First-principles data

With r²SCAN+rVV10, we obtain for W2Te3 in P-31c an E_f of 0.10 eV per atom.

With r²SCAN+U+rVV10, we obtain for Ca3Cu8O11 in P2/m a highest magnetic moment on any atom of 0.63 μB and a magnetic polarization J of 0.00 T.